Computed values

Q: What does r2SCAN+rVV10 give for P-doped wurtzite AlN (8.33% anion substitution) (stress-free Al48P4N44 supercell, coherent polarization reversal via the layered hexagonal structure) (remark: this method missed its lab check; real films switch at far lower fields)?
A: The homogeneous-switching coercive field from the path's steepest slope, forward is 41.3 MV/cm and the backward intrinsic coercive field (maximum-slope estimate from the switching path) is 41.2 MV/cm.

Task: estimate the r2SCAN+rVV10 result for polar orthorhombic (Pca21) HfO2 with Lu on 6.25% of the cation sites and compensating vacancies on 1.56% of the O sites ((111) film at -2% biaxial strain, one quasi-random Hf30Lu2O63 cell, uniform polarization reversal through the tetragonal structure) (remark: this method missed its lab check; real films switch at far lower fields).
Answer: homogeneous-switching coercive field from the path's steepest slope, forward 13.3 MV/cm and backward intrinsic coercive field (maximum-slope estimate from the switching path) 11.8 MV/cm

Q: What does r²SCAN give for wurtzite GaN with Ca on 8.33% of the cation sites and Nb on 4.17% of the cation sites (stress-free, one quasi-random Ga42Ca4Nb2N48 cell, uniform polarization reversal through the layered hexagonal structure) (remark: the same calculation in r2SCAN+rVV10 missed its lab check; real films switch at far lower fields)?
A: The homogeneous-switching coercive field from the path's steepest slope, forward is 33.0 MV/cm and the backward intrinsic coercive field (maximum-slope estimate from the switching path) is 33.7 MV/cm.

Q: What does r²SCAN give for polar orthorhombic (Pca21) HfO2 with Ti on 12.5% of the cation sites ((001) film at 0% biaxial strain, one quasi-random Hf28Ti4O64 cell, uniform polarization reversal with oxygen crossing the cation planes, through Pbcm) (remark: the same calculation in r2SCAN+rVV10 missed its lab check; real films switch at far lower fields)?
A: The homogeneous-switching coercive field from the path's steepest slope, forward is 16.1 MV/cm and the backward intrinsic coercive field (maximum-slope estimate from the switching path) is 16.1 MV/cm.

Q: What does PBEsol give for ZrO2:(Y,W) in the polar Pca2₁ phase, on 12.5% and 6.25% of cation sites respectively (0 GPa, one Zr26Y4W2O64 quasirandom supercell, spatially uniform +P to −P switching, tetragonal pathway) (remark: the same calculation in r2SCAN+rVV10 missed its lab check; the tetragonal structure is distorted; real films switch at far lower fields)?
A: The homogeneous-switching coercive field from the path's steepest slope, forward is 9.0 MV/cm and the backward intrinsic coercive field (maximum-slope estimate from the switching path) is 9.3 MV/cm.

Q: What does r²SCAN give for (Ca, Ti)-codoped w-GaN with Ca on 8.33% and Ti on 8.33% of cation sites ((0001)-oriented film at +2% epitaxial strain, biaxial, one Ga40Ca4Ti4N48 special quasirandom structure, uniform switching through the hexagonal layered (h-BN-type) phase) (remark: the same calculation in r2SCAN+rVV10 missed its lab check; real films switch at far lower fields)?
A: The homogeneous-switching coercive field from the path's steepest slope, forward is 29.0 MV/cm and the backward intrinsic coercive field (maximum-slope estimate from the switching path) is 27.6 MV/cm.

Task: estimate the PBEsol result for wurtzite-type Al0.75Sc0.25N containing Zr at 6.25% of cation sites and charge-balancing cation vacancies at 2.08% of cation sites ((0001)-oriented film at +1% epitaxial strain, biaxial, one Al32Sc12Zr3N48 special quasirandom structure, uniform switching through the hexagonal layered (h-BN-type) phase) (remark: the same calculation in r2SCAN+rVV10 missed its lab check; real films switch at far lower fields).
Answer: homogeneous-switching coercive field from the path's steepest slope, forward 13.2 MV/cm and backward intrinsic coercive field (maximum-slope estimate from the switching path) 12.6 MV/cm

Q: What does r2SCAN+rVV10 give for Y/Cl co-substituted polar orthorhombic ZrO2, Y at 3.12% of the cation sublattice and Cl at 1.56% of the anion sublattice (0 GPa, one Zr31YO63Cl quasirandom supercell, spatially uniform +P to −P switching, tetragonal pathway) (remark: this method missed its lab check; real films switch at far lower fields)?
A: The homogeneous-switching coercive field from the path's steepest slope, forward is 11.5 MV/cm and the backward intrinsic coercive field (maximum-slope estimate from the switching path) is 10.8 MV/cm.